HSE12 run on AlTi2BaO6 (Cm, No. 8), neutral H_i, 30-atom simulation cell finished: theoretical widest gap near the Fermi level = 1.198 eV, theoretical gap between filled and empty levels = 0.000 eV, net spin moment of the cell = 2 μB, largest spin moment on one atom = 0.878 μB